First-principles data

formula	space group	system	theory	remark	result
single Zn adatom on Si(111) with one CH3 on each top Si atom	-	-	r2SCAN+rVV10	this method missed its lab check on metal adatoms	adsorption energy from the free atom, in one structure with a surface group's bond to H opened 0.157 eV
amorphous Ga-Zn-O with Ga:Zn = 1:1	-	Ga atom (bonded to 4 O; 2.82 Å from the defect) at an O vacancy holding one H (charge +1; as H on metal; the missing O was bonded to 2 Ga and 1 Zn; nearest metals Ga at 1.8 Å, Zn at 2.0 Å, Ga at 2.8 Å, Ga at 3.5 Å and Ga at 3.6 Å)	LAK on r2SCAN geometries	such values missed their lab check; a learned potential made the glass	⁷¹Ga quadrupole coupling constant (C_Q) 25.2 MHz
α-alumina	R-3c	Cu(i) center, charge state +2, 1 unpaired electron, free-carrier scattering neglected, defect concentration 1 × 10²⁰ cm⁻³	r2SCAN + T-matrix and Boltzmann transport	this method missed its lab check on dopants that give free carriers; the defect's scattering is probably a little low; leaves out scattering by the defect's spin or reorientation	lattice thermal conductivity perpendicular to the c axis at 300 K 23.0 W m-1 K-1; lattice thermal conductivity along the c axis at 300 K 24.7 W m-1 K-1
amorphous Ta2O5 with 4.7 OH per nm²	-	Cl atom (bonded to Hf, and to Ta of the surface) of intact adsorbed HfCl4, coverage 0.79 per nm²	PBEsol ΔSCF on r2SCAN+rVV10 geometries	not checked against measurements; one small patch, and a learned potential made the glass; the surface is metastable, as it has a lower form	Cl 2p3/2 core-electron binding energy shift (ΔCEBE) relative to Cl bound to Hf in an isolated HfCl4 molecule -2.83 eV
In-Ga-Zn oxide (amorphous, 4:1:1 metal atomic ratio)	-	O atom (bonded to 3 In and 1 Zn; 3.20 Å from the defect) at interstitial H (charge -1; as H on metal; nearest metals Zn at 1.7 Å, In at 1.9 Å, In at 3.1 Å, Zn at 3.2 Å and In at 3.2 Å)	LAK on r2SCAN geometries	such values missed their lab check; a learned potential made the glass; usually not the lowest form at this charge	NQCC C_Q for ¹⁷O 2.14 MHz
clean (111) surface of iridium	-	band of the rock of CH3 bonded to Ga (the 2nd highest in wavenumber of 3 such; 2 modes per cell) at the reacting site after the step GaMe3 → GaMe2* + Me*, simulation cell of 1.0 nm²	r2SCAN+rVV10	not checked against measurements; the product may have lower forms	infrared intensity per cell for polarization perpendicular to the surface 0.1 km/mol
a-InGaZnO4 cooled at a rate of 3 × 10¹² K/s	-	O atom (bonded to 2 In and 2 Ga; to 2 In and 1 Ga without the defect; 2.99 Å from the defect) at an O vacancy holding one H (charge -1; as H on metal; the missing O was bonded to 2 In and 2 Zn; nearest metals In at 1.7 Å, Zn at 1.9 Å, In at 2.1 Å, Zn at 2.4 Å and Ga at 3.4 Å)	r2SCAN	not checked against measurements; a learned potential made the glass; it may ionize in a larger cell; metals trap two of the electrons, and in HSE06 such forms are almost never as stable as charge +1; without the cell's charged background, about 0.2 eV higher per unit of positive charge; with the core hole its sign may differ	initial-state oxygen 1s core-electron binding energy minus its mean value in the film without defects 0.35 eV; defect-induced initial-state shift in the O 1s binding energy of the same atom 0.34 eV
cubic gallium arsenide	-	V(As)–Mg(Ga) pair, charge +1, spin 1/2, about C3v symmetry, nucleus: As with 4 Ga at 2.43 to 2.49 Å, 2.43 Å from the atom with the most spin, mean of 3 alike	PBEsol on HSE06 geometries	this charge is never the stable one; not fully relaxed	arsenic-75 quadrupolar coupling constant CQ 34.0 MHz; N↑ − N↓ in the atom's Voronoi cell 0.017 electrons
sublimation Al2(NMe2)4(Me)2(s) → Al2(NMe2)4(Me)2(g)	-	hypothetical molecular crystal built by substitution in the Ga analogue's structure, P21/c, 4 f.u. in the primitive cell, crystallographic disorder replaced by an ordered arrangement	rev-vdW-DF2	this method missed its lab check on differences between like compounds	ΔZPE of sublimation -1.6 kJ/mol
bare InAs(110)	-	O atom (in CH3O; bonded to C, and to In of the surface) of the adsorbed product of the step MeOH → OMe* + H* (MeOH dissociates at a bond to H), coverage 0.64 per nm²	r2SCAN+rVV10	the product may have lower forms	length of the O–C bond 1.41 Å; O–In bond length to the surface 2.02 Å; z coordinate relative to the highest non-hydrogen atom of the slab without adsorbate 1.1 Å
Zr in place of one Ti atom 1.1 Å below the Si/Ti-terminated Ti5Si3(0001) surface	-	-	rev-vdW-DF2	-	signed vertical distance of Zr above the clean slab's top atoms -1.05 Å; Zr displacement from the ideal lattice site 0.08 Å; nearest-neighbor Zr–Si distance 2.66 Å; nearest-neighbor Zr–Ti distance 2.83 Å; Zr Bader charge 1.11 e; maximum host-atom displacement Δr_max 0.14 Å
wurtzite indium nitride	P63mc	vanadium substituting for In, defects of charge +2 at 1×10²⁰ cm⁻³, no scattering by free electrons or holes, mean over crystal directions	r2SCAN + T-matrix and Boltzmann transport	this method missed its lab check on dopants that give free carriers; the defect's scattering is probably a little low; the change in the bonds probably reaches beyond the atoms calculated	reduction in lattice thermal conductivity at 300 K 50 %; additional thermal resistivity at 300 K 8.6 m K/kW
gaseous MgCp(NEt2)	-	name: (cyclopentadienyl)(diethylamido)magnesium	ωB97X-D3(BJ)	-	Mg(center)–C(ligand) distance 2.312 Å; d(Mg–N) 1.906 Å; angle at Mg between the Cp ring center and N 180 °
tetragonal (P42/nmc) HfO2 with Nd on 6.25% of the cation sites and compensating vacancies on 1.56% of the O sites	-	clamped to the polar phase's (111) plane at +2% biaxial strain, in its own lowest orientation, one quasi-random Hf30Nd2O63 cell	r2SCAN	the same calculation in r2SCAN+rVV10 missed its lab check; the tetragonal cell is distorted, and is tetragonal only on average	total energy relative to the ferroelectric orthorhombic (Pca2_1) film 10.8 meV per formula unit
α-cristobalite SiO2(101) with 4.9 single silanols per nm²	-	band of the antisymmetric C-H stretch of CH3 bonded to N (the higher in wavenumber of 2 such; 4 modes per cell) at the reacting site after the step O-SiMe3* + SiH(NMe2)3 → O-SiH(NMe2)2* + SiMe3(NMe2) (earlier: SiMe3(NMe2) binds at O-H and loses NMe2 as HNMe2), 1.6 nm² cell	PBEsol	not checked against measurements; the product may have lower forms; rough, from few k-points	total in-plane IR intensity per cell (both components added) 49 km/mol
molybdenum monocarbide (MoC)	P-6m2	Cr diffusing by the vacancy mechanism, at a Mo lattice site with a paired Mo vacancy, rich limits bounded by the pure elements or by spontaneously forming vacancies, no competing compounds included	r2SCAN	this method missed its lab check; diffusion in real samples may be far faster	diffusion activation energy at the equilibrium vacancy concentration under Mo-rich conditions 8.87 eV; diffusion activation energy at the equilibrium vacancy concentration under C-rich conditions 8.45 eV
the aqueous cleavage of the Si-Si bond of SiH2-SiH2 in the ring SiH2(SiH2)4 (a cluster model of amorphous silicon) by water	-	3 further explicit waters, in pure water, direct path with no adduct	r2SCAN-D4/SMD//B3LYP-D4	this method missed its lab check; the change with temperature is unreliable	log10 of the per-bond transition state theory rate in s⁻¹ at 80 °C in pure H2O -4.7; log10 of the per-bond transition state theory rate in s⁻¹ at 160 °C in pure H2O -3.0
clean C54 TiSi2(001) surface	-	Ti atom (bonded to 4 F, and to 2 Si of the surface) of intact adsorbed TiF4, adsorbed at a surface density of 0.64 × 10¹⁴ per cm²	PBEsol ΔSCF on r2SCAN+rVV10 geometries	its lab check passed, but had no case like this; the thin slab distorts; the surface is metastable, as it has a lower form; its calibration, in a metal, may not carry over; less sure for a transition metal in a compound	binding energy of the Ti 2p3/2 photoemission line (zero at the Fermi level, calibrated using one measured line) 455.56 eV
a 3-atom Au cluster on bare NiAl(110)	-	unreacted with the surface	RPBE	the same calculation in r2SCAN+rVV10 missed its lab check	E_upright/heaped − E_flat 0.40 eV
amorphous In-Zn-O with In:Zn = 5:1	-	Zn atom (bonded to 4 O; 2.36 Å from the defect) (the higher in coupling of 2 such) at an O vacancy holding two H (charge +2; as one H on metal and a hydroxyl; the missing O was bonded to 3 In; nearest metals In at 2.0 Å, In at 2.1 Å, In at 2.3 Å, Zn at 3.4 Å and In at 3.6 Å)	LAK on r2SCAN geometries	such values missed their lab check; a learned potential made the glass	⁶⁷Zn quadrupolar coupling constant C_Q 17.5 MHz
In2O3 with an amorphous structure	-	reaction In-O + HBr → In-Br + H-O of one molecule with one In-O bond, after reaction at a representative 2.24 Å In–O bond, attacked In with 6 O neighbours, leaving O with 4 In at 90°, 110°, 167° to the bond	r2SCAN+rVV10	a learned potential made the glass; other bonds change too; the molecule falls apart with no barrier	internuclear distance r between the attacked indium and the leaving oxygen 3.47 Å; distance of the molecule's bromine atom from the attacked indium atom 2.62 Å; distance d(Br–H) between the molecule's Br and the H being transferred 2.14 Å; distance between the leaving O and the transferred H 0.98 Å
m-zirconia	-	Hf(Zr)–C(O) pair, charge -1, spin 1/2, on the O site with 4 Zr at a mean 2.21 Å, about C1 symmetry, nucleus: O with 1 Hf at 2.15 Å and 3 Zr at 2.19 to 2.26 Å, 2.69 Å from the atom with the most spin	DD-PBE0 on HSE06 geometries	this charge is never the stable one	isotropic part of the ¹⁷O hyperfine tensor -8.77 MHz; ¹⁷O anisotropic hfi parameter (A∥ − a)/2 -5.05 MHz; ¹⁷O nuclear quadrupole coupling e²Qq/h -0.68 MHz; N↑ − N↓ in the atom's Voronoi cell 0.032 electrons
(0001) Al0.25Ga0.75N capped with Al2O3	-	Ga atom (bonded to 1 H at 1.66 Å, 3 N at 1.97 to 2.04 Å and 1 O at 2.01 Å; bonded to the added H; 0.8 Å into the Al0.25Ga0.75N from the interface at the Ga face (0001) of Al0.25Ga0.75N) at interstitial H (charge -1; 0.3 Å into the amorphous Al2O3 from the interface at the Ga face (0001) of Al0.25Ga0.75N) in a stack	PBEsol ΔSCF on HSE06 geometries	atoms' shifts narrowly missed their lab check; one small model of the interface; the glass has partly ordered	ΔEB(Ga 2p) with respect to the mean EB inside the Al0.25Ga0.75N without the defect -0.39 eV; Ga 2p initial-state shift with respect to the average binding energy in the interior of the Al0.25Ga0.75N without the defect -0.58 eV; ΔEB(Ga 2p), final-state component, referred to the average line inside the Al0.25Ga0.75N in the defect-free structure 0.19 eV
Mo-substituted 2H-WSe2 (P63/mmc, 4.17% of W replaced, N_Mo = 6.7×10²⁰ cm⁻³)	-	layered bulk, neutral dopants in a periodic supercell, undoped r2SCAN+rVV10 lattice parameters, without SOC	HSE06 on r2SCAN+rVV10 geometries	not checked against measurements	Ec(0.25 of K→H) − E_CBM in the undoped host 0.256 eV; doping-induced change in the energy of the conduction valley at 0.25 of the way along K→H relative to the CBM 0.002 eV; depth of the K hole valley below the top of the valence band in the undoped host 0.190 eV; shift on doping of the K hole-valley depth below the valence band maximum 0.000 eV
fluorine-on-oxygen substitutional defect in amorphous indium-gallium-zinc oxide (In:Ga:Zn molar ratio of 3:2:1)	-	host O site with Ga/In/In/Zn neighbours originally at 1.91/2.17/2.21/2.24 Å	HSE06 (relaxed in HSE06)	a learned potential made the glass; not checked against measurements; one site in one model; includes a lasting rearrangement of the glass	Fermi level, counted upwards from the conduction band minimum, at which the ion takes two electrons and parts into a neutral O vacancy and a distant ion (charge +1) 0.79 eV
hydroxylated monoclinic HfO2(-111) with terminal and bridging OH densities of 2.3 and 2.3 nm⁻² respectively	-	band of the rock of CH3 bonded to Si (mixed with the antisymmetric Si-C stretch of CH3 bonded to Si; the lower in wavenumber of 2 such; 2 modes per cell) at the reacting site after the step O-H* + SiMe3(NMe2) → O-SiMe3* + HNMe2, simulation cell of 1.3 nm²	PBEsol	such values missed their lab check in r2SCAN+rVV10; the product may have lower forms	mean harmonic wavenumber weighted by IR intensity 724 cm-1
Ge dangling bond bonded to two Si atoms and one Ge atom near the interface between SiO2 and fully relaxed Si0.5Ge0.5(001)	-	0.5 Å into the Si0.5Ge0.5 from interface 2, total charge 0, reaction: Ge-H → bare Ge + H in a nearby bond	HISS	one path at one site in one model; the climb out of an intermediate well exceeds this barrier; more than one step, with one saddle converged; the products have a lower arrangement; the same calculation in HSE06 missed its lab check	reverse activation energy 0.39 eV
ordered Mg0.125Zn0.875Se	F-43m	As(Mg) center, chemically ordered alloy	r2SCAN with HSE06 band edges	the host's gap may be too narrow	E(+1/0) - E_VBM 1.86 eV; E_CBM - E(+1/0) 0.64 eV; E(0/−1) - E_VBM 2.25 eV; E_CBM - E(0/−1) 0.25 eV
amorphous Si28B24N54C8H10 cell representing SiBCN with 8 at.% H	-	reaction B-C + HBr → B-Br + H-C of one molecule with one B-C bond, lowest value found among bonds of this type	r2SCAN on r2SCAN+rVV10 geometries	the same calculation in r2SCAN+rVV10 missed its lab check on reaction energies; the glass is a bond-switching model; this glass's gap and easiest reactions may be those of defects	ΔEr with respect to the isolated gas molecule and the empty glass host (exothermic if < 0) -1.07 eV
uncoated rutile-phase GeO2(110)	-	ordered monolayer of the phosphonic acid C18H39O3P (R-PO(OH)2 → RPO3H* + H*, R = octadecyl, H* on a surface anion)	rev-vdW-DF2	this kind of calculation missed its lab check; sensitive to the slab's thickness; at one density or more, not every molecule is bonded to the surface; at one density or more, protons moved, so the layer isn't quite the equation's product	surface density that minimises the energy per adsorbed molecule (2.8, 3.74 and 4.2 compared) 2.80 molecules/nm²
bare (101) surface of anatase TiO2	-	reaction Zr(NMe2)4 → Zr(NMe2)3* + NMe2* (dissociative adsorption), simulation cell of area 1.16 nm²	rev-vdW-DF2//r2SCAN+rVV10	r2SCAN+rVV10 missed its lab check on barriers; a higher saddle may lie on the way; crowded by its periodic images; the saddle covers only a later part of the step	energy barrier relative to the adsorbed reactants 0.65 eV; energy of the activated complex with the isolated reactants taken as zero -2.53 eV; overall activation energy (maximum energy increase from any state to any later state) 0.65 eV
substitutional Zr on one Si site 1.9 Å below the Si-terminated TaSi2(10-12) surface	-	Zr moves off-site on relaxation	rev-vdW-DF2	a host atom moved far off its site	signed vertical distance of Zr above the clean slab's top atoms -1.40 Å; Zr displacement from the ideal lattice site 0.82 Å; nearest-neighbor Zr–Ta distance 2.60 Å; nearest-neighbor Zr–Si distance 2.62 Å; Zr Bader charge 0.92 e; maximum host-atom displacement Δr_max 1.24 Å